r2SCAN meta-GGA gives a defect pair of arsenic on a lattice site and nitrogen on a lattice site (As$_\text{Ge}$–N$_\text{Ge}$) in diamond-cubic Ge [No. 227] (at the experimental lattice parameters, charge state 0, C_3v symmetry) an average distance between the defect N and its 3 neighbouring Ge atoms in a supercell of 64 lattice sites sampled at a single k-point of 1.947 Å and a total spin magnetic moment of 0 Bohr magnetons. RPBE//r2SCAN+rVV10 gives the etch step (*NH)2(*O)SiF + HCl(g) → (*NH)2SiClF + *OH (HCl breaking the Si-O back bond) on a-Si$_2$N$_2$O (1.7 NH$_2$ nm⁻², 3.4 OH nm⁻², 3.4 NH nm⁻²) (at the Si initially coordinated to one F (1.59 Å), one O (1.64 Å) and two N (1.69, 1.71 Å), cleavage of its 1.64 Å bond, 1.18 nm² surface cell) (remark: r2SCAN+rVV10 missed its lab check on barriers; a higher saddle may lie on the way; its edge-sharing tetrahedra may be unusually reactive; one patch of a glass that a learned potential made; one site of one small amorphous model; the surface is metastable, as it has a lower form) a TS energy relative to isolated reactants of 1.65 eV and a reverse barrier height of 1.45 eV. LC-ωPBE-D3(BJ)/SMD//B3LYP-D4 predicts that the aqueous cleavage of the Ti-O bond of TiF3-OSi(OH)3 (a cluster model of a silicate of Ti) by F⁻ (3 further explicit waters, etchant at 1 mol/L, a path on which the metal first binds the new group) (remark: this method missed its lab check; the metal has fewer neighbors than in many solids, so may react far more easily than its film; the metal may hold too few waters; ωB97M-V's barriers on metals are below measured ones; forms with a further bridge, which can be much lower, were left out) has a largest free energy barrier at 25 °C measured from the reactants or any preceding minimum of 39.6 kJ/mol and a log10 of the pseudo-first-order Eyring rate constant per bond in s⁻¹ at 25 °C and 1 mol/L etchant of 5.9. HSE06 hybrid DFT gives the cobalt interstitial (Co$_\text{i}$) in α-Al$_2$O$_3$ [No. 167] (charge +1, spin 1, about S6 symmetry, nucleus: O with 4 Al at 1.85 to 1.98 Å, 4.64 Å from the atom with the most spin, mean of 6 alike) an isotropic part of the ¹⁷O hyperfine tensor of -0.66 MHz, an anisotropic part b of the ¹⁷O hyperfine interaction (A∥ = a$_{iso}$ + 2b) of -0.17 MHz, a nuclear quadrupole coupling constant of ¹⁷O of 2.38 MHz, an EFG asymmetry parameter η of 0.54, a spin-up minus spin-down electron count in the atom's Voronoi cell of 0.001 electrons and an integrated p spin density inside the atomic PAW sphere of 0.001 electrons. r2SCAN meta-GGA gives ZnO:P (P63mc, [P] = 1.2×10²¹ cm⁻³, 2.78% of Zn sites) (neutral dopants repeated periodically, r2SCAN lattice constants of the undoped host, site symmetry m (C$_s$), SOC neglected) (remark: not checked against measurements; another form is close in energy, and other methods may prefer it) a Fermi velocity relative to that of the undoped band, corrected for supercell zone folding of 0.92, an unfolded spectral weight at the Fermi level of 88 %, a projection of the band onto P atoms at the Fermi surface of 2.3 % and a fraction of the band on the replaced host atom prior to doping, at the Fermi surface of 1.2 %. CCSD(T)//ωB97X-D3(BJ) predicts that the gas-phase dissociative ionization e⁻ + VCp(OH) → VCp⁺ + OH + 2 e⁻ (remark: not checked against measurements) has a thermochemical threshold at 0 K of 11.24 eV. r2SCAN+rVV10 gives the reaction Ti-O + HCl → Ti-Cl + H-O of one molecule with one Ti-O bond in amorphous phase of SrTiO$_3$ (at one 1.78 Å bond picked for a low product, with the attacked Ti bonded to 4 O, and the leaving O to 1 Ti and 3 Sr at angles of 91°, 107° and 148° to the bond) (remark: this method missed its lab check on reaction energies; a learned potential made the glass; other bonds change too; the search is unsure in glasses with a metal; the molecule falls apart with no barrier; the attacked bond doesn't fully break; includes a lasting rearrangement of the glass) a Δ$_r$G at 25 °C and gas partial pressures of 1 bar each of -0.97 eV, a Δ$_r$G at 400 °C and gas partial pressures of 1 bar each of -0.39 eV and a Δ$_r$G at 900 °C and gas partial pressures of 1 bar each of 0.35 eV. r2SCAN meta-GGA predicts that Ti at the Σ19 (331)[1$\bar{1}$0] symmetric tilt grain boundary in fcc Cu (substitutional (Cu replaced), solute loading 3.59 atoms per nm²) has a shortest titanium-titanium distance of 2.53 Å, a closest Ti-Cu approach of 2.70 Å, a QTAIM (Bader) atomic charge of the Ti solute of 1.12 e and a change in grain boundary normal expansion with respect to the clean boundary of 0.10 Å. transition-state theory on HSE06//r2SCAN+rVV10 with r2SCAN+rVV10's prefactor gives a lone P ad-atom directly on GaN(10$\bar{1}$0), with no layer in between (remark: the same calculation in r2SCAN+rVV10 missed its lab check on barriers; the program warned about an electronic state; may depend on the cell and k-mesh) an adatom hop rate per path along the easy diffusion direction at 25 °C of 4.5e-18 s⁻¹, an adatom hop rate per path along the easy diffusion direction at 100 °C of 5e-12 s⁻¹, an adatom hop rate per path along the easy diffusion direction at 250 °C of 3.9e-05 s⁻¹ and an adatom hop rate per path along the easy diffusion direction at 400 °C of 0.26 s⁻¹. r2SCAN meta-GGA predicts that interstitial oxygen close to the interface between HfO$_2$ and GaN(0001) (0.3 Å into the GaN from interface 1, the Ga face, (0001), of GaN against HfO2, bonded to 1 Ga + 1 N at charge 0, bonded to 1 Ga + 2 Hf at charge -2) (remark: one site in one model; shallow levels aren't counted; the defect moves or rebonds away from this site; its depth differs with its charge) has a stable charge state q at E$_F$ = E$_V$ (GaN) of 0.00 e and a stable charge state at the CBM of GaN of -2 e. r2SCAN+rVV10 predicts that the reaction Si-C + HCl → Si-Cl + H-C of one molecule with one Si-C bond in amorphous silicon oxycarbide with 9% C and no H (modelled as Si42C10O64) (at one 1.89 Å bond picked as typical, with the attacked Si bonded to 2 O and 2 C, and the leaving C to 4 Si at angles of 82°, 112° and 120° to the bond) (remark: the glass is a bond-switching model) has a zero-point correction ΔE$_{ZPE}$ for the intact molecule adjacent to the bond before reaction (vs. isolated molecule and pristine glass) of 0.05 eV, a zero-point energy correction to the transition-state energy relative to the free gas and the empty glass of -0.02 eV and a ZPE correction to the reaction energy (from the gas-phase molecule and pristine glass) of 0.16 eV. G0W0@ωB97X-D3(BJ)//ωB97X-D3(BJ) gives gaseous (CF3CO)2O (name: trifluoroacetic anhydride) (remark: not checked against measurements) a binding energy of occupied level 21, counted from the highest, with levels of like energy grouped of 26.5 eV, a binding energy of occupied level 22, counted from the highest, with levels of like energy grouped of 33.6 eV, a binding energy of occupied level 23, counted from the highest, with levels of like energy grouped of 34.7 eV, a binding energy of occupied level 24, counted from the highest, with levels of like energy grouped of 36.5 eV and a binding energy of occupied level 25, counted from the highest, with levels of like energy grouped of 39.2 eV. HSE06 hybrid DFT predicts that a defect pair of a silicon-on-nitrogen antisite defect and the hydrogen interstitial (Si$_\text{N}$–H$_\text{i}$) in beta-Si$_3$N$_4$ [No. 176] (3-coordinate N site, mean N–Si bond length 1.74 Å, spin-only moments 1 μB (charge +1) and 0 μB (charge 0)) (remark: one charge is never the lowest (negative U); such values missed their lab check) has a ΔE$_{rel}$ at q = +1, initial geometry q = 0 of 1.17 eV, a S (q = +1, from the q = 0 geometry) of 23, an energy of the effective phonon mode at charge +1, 1D configuration coordinate for the +1/0 transition of 45 meV, a ΔE$_{rel}$ at q = 0, initial geometry q = +1 of 1.40 eV, a S (q = 0, from the q = +1 geometry) of 28 and an energy of the effective phonon mode at charge 0, 1D configuration coordinate for the +1/0 transition of 45 meV. r2SCAN+rVV10 predicts that the etch step (*O)3Si(OSi(CH3)3) + HF(g) + NH3(g) → (*O)2SiF(OSi(CH3)3) + *OH + NH3(g) (HF breaking the Si-O back bond, with NH3 as the proton's relay) on amorphous SiO$_2$ surface with OSiMe3 and OH coverages of 2.1 and 2.1 nm⁻², respectively (at the silicon atom originally bound to oxygen at 1.59, 1.61, 1.65 and 1.65 Å, with the 1.61 Å bond being cleaved, 1.45 nm² slab model) (remark: this method missed its lab check on barriers; a better way to the gas may need less; one patch of a glass that a learned potential made; one site of one small amorphous model) has a ΔE$_{overall}$ (maximum of later-state minus earlier-state energy, incl. desorption) of 1.30 eV. r2SCAN+rVV10//rev-vdW-DF2 predicts that scission of the bond between Al and N(CH$_3$)$_2$ in Al(N(CH$_3$)$_2$)2(acac)* giving Al(N(CH$_3$)$_2$)(acac)* + N(CH$_3$)$_2$* on the Al/Ru-terminated RuAl(110) slab (acac: acetylacetonate) (remark: this method puts whole depositions too far uphill; the slab's lower magnetic state isn't used) has a reaction energy with each species adsorbed separately of 0.22 eV. RPBE gives diffusion of the interstitial C along the coincidence interface of tetragonal MoSi2(110) with bcc Ta(110) (coincidence lattice with 3:7 surface cells, θ = 24.7°, ε(Ta) = 1.4%, -3.1%) (remark: the same calculation in r2SCAN missed its lab check; an idealized interface; the defect probably lies lower away from the interface) a diffusion barrier along [$\bar{1}$11] of 1.33 eV, an in-plane diffusion barrier normal to [$\bar{1}$11] of 1.33 eV, a lowest-direction migration energy relative to bulk of 0.97 eV and a migration barrier in the easiest direction minus the bulk's, plus the segregation energy of -3.57 eV. ωB97M-V/SMD//B3LYP-D4 predicts that the fifth transition state in the aqueous cleavage of the Si-N bond of Si(NH2)F2-NHSiH3 (a cluster model of silicon nitride) by HF with H3PO4 (3 further explicit waters, etchant at 1 mol/L, its parts already together, associative path; at this point: Si-O forms) has a WBI of the Si–N bond to the leaving group of 0.54, a central Si atomic charge (IAO) of 2.00 e, a net atomic charge of the leaving N from IAO population analysis of -0.95 e and a Si-O Wiberg bond order (forming bond) of 0.05. HSE06 on r2SCAN geometries predicts that an In atom (bonded to 6 O; 3.18 Å from the defect) at an O vacancy holding one H (charge -1; as H on metal; the missing O was bonded to 2 Ga; nearest metals Ga at 1.4 Å, Ga at 1.7 Å, Ga at 2.6 Å, In at 2.9 Å and In at 3.5 Å) in amorphous ternary oxide containing indium and gallium in a mole ratio of 1 to 2 (remark: such values missed their lab check, which had only other elements; a learned potential made the glass; metals trap two of the electrons, and in HSE06 such forms are almost never as stable as charge +1) has a ¹¹⁵In NMR quadrupolar coupling parameter C_Q of 121 MHz. DD-PBE0 on HSE06 geometries gives a cobalt-on-germanium substitution (Co$_\text{Ge}$) in rutile GeO$_2$ (charge -2, spin 3/2, about D2h symmetry, nucleus: Co with 6 O at 2.01 Å, part of the defect and with the most spin) (remark: not checked against measurements) a quadrupolar coupling constant C$_Q$ of ⁵⁹Co of -139 MHz. optB88-vdW//rev-vdW-DF2 gives the reaction HI* → H* + I* on Ir(111) precovered with 1.9 hfac per nm² (1.61 nm² cell, hfac: hexafluoroacetylacetonate) (remark: the same calculation in rev-vdW-DF2 missed its lab check on clean surfaces' barriers; the saddle is mainly another motion than the bond's breaking) an E$_a$ from the adsorbed reactant of 0.08 eV and an E$_{TS}$ − E(separately adsorbed products) of 1.58 eV. r2SCAN+rVV10//rev-vdW-DF2 gives the reaction BH3* → BH2* + H* on Mo(321) precovered with 7.2 Br per nm² (1.11 nm² cell) (remark: the same calculation in rev-vdW-DF2 missed its lab check on clean surfaces' barriers; any barrier to entering the layer is left out) an E$_{TS}$ relative to the gas-phase reactant of -2.60 eV. RPBE on rescaled rev-vdW-DF2 geometries predicts that Pd in place of one Rh atom 0.7 Å below the stepped Rh(211) surface (remark: the same calculation in rev-vdW-DF2 missed its lab check on pure metals) has a ΔE$_{sub}$ (Pd from Pd(s), Rh to Rh(s)) of -0.09 eV and a segregation energy relative to the equivalent site 4.5 Å below the surface (negative if this site is favored) of -0.40 eV. rev-vdW-DF2 predicts that the reaction Ti(N(CH3)2)2Cl2(g) + 4 Si2H6(g) → TiSi2(s) + 2 CH3NCH2(g) + 2 SiH3Cl(g) + 2 H2(g) + 4 SiH4(g) (remark: this method missed its lab check, putting depositions too far uphill) has an electronic energy of reaction of 2.14 eV, a reaction free energy ΔG(T = 200 °C, p$_i$ = 1 bar for each gas) of -1.03 eV, a reaction free energy ΔG(T = 300 °C, p$_i$ = 1 bar for each gas) of -1.59 eV and a reaction free energy ΔG(T = 400 °C, p$_i$ = 1 bar for each gas) of -2.14 eV. r2SCAN on HSE06 geometries gives a defect pair of a gallium-on-titanium substitution and the hydrogen interstitial (Ga$_\text{Ti}$–H$_\text{i}$) in rutile TiO$_2$ (charge -1, spin 1/2, about C1 symmetry, nucleus: O with 3 Ti at 1.88 to 2.04 Å, 2.04 Å from the atom with the most spin) a nuclear quadrupole coupling constant of ¹⁷O of 1.27 MHz and a spin-up minus spin-down electron count in the atom's Voronoi cell of 0.010 electrons.